Q: What does RPBE on rescaled r2SCAN geometries give for (111) cleavage through a layer of interstitial O in Rh (Fm-3m) (1 O per 4 primitive in-plane unit cells (planar density 4.0 × 10¹⁴ cm⁻²), electrically neutral cell, fracture plane between layers initially 2.19 Å apart) (remark: not checked against measurements; may be of another magnetic state)?
A: The rigid ΔW$_{sep}$ per O atom (doped minus pure crystal) is -2.38 eV, the rigid-block cohesive strength estimated at the separation of maximum traction in r2SCAN is 21.5 GPa and the relative change in maximum cleavage stress with respect to the pristine crystal, estimated at the separation where the r²SCAN traction peaks is -27.7 %.